hydroxylated α-quartz SiO2(0001) with 9.7 geminal silanols per nm², etch step (*O)2SiF2 + HF(g) + NH3(g) → (*O)SiF3 + *OH + NH3(g) (HF breaking the Si-O back bond, with NH3 as the proton's relay), surface unit cell of 1.44 nm² by HSE06-D3(BJ)//r2SCAN+rVV10 (remark: r2SCAN+rVV10 missed its lab check on barriers; a barrierless path may exist; a higher saddle may lie on the way; the saddle covers only a later part of the step) → activation barrier (from the adsorbed state) 1.19 eV, transition-state energy (relative to the separated reactants) -0.30 eV
H-terminated Ge(100)-(2×1) with one H per dimer atom, reaction Ge-H* + Hf(NMe2)4 → Ge-NMe2* + HfH(NMe2)3 (ligand's swap with surface hydrogen), surface cell area 1.28 nm² by ωB97M-V//r2SCAN+rVV10 (remark: not checked against measurements; a lower path may exist) → activation barrier (largest rise from a minimum to a saddle) 1.05 eV, transition-state energy (relative to the separated reactants) 0.25 eV, reverse barrier (largest rise from a minimum to a saddle) 0.36 eV